monoclinic Sb5Sc6Te(010) surface [C2/m], 18.5 Å film by vdW-DF3-opt1 => electronic DOS in a window of about ±0.2 eV centered on the Fermi energy 0.407 states/eV per atom